DFT results

When BiKS2 (R-3m) is calculated with DD-r2SCANH with spin-orbit coupling, the excess of the smallest direct bandgap over the fundamental bandgap at the DD-r2SCANH level is 0.29 eV.

When GaNbO4 (C2/m) is calculated with DD-r2SCANH with spin-orbit coupling, the excess of the smallest direct bandgap over the fundamental bandgap at the DD-r2SCANH level is 0.29 eV.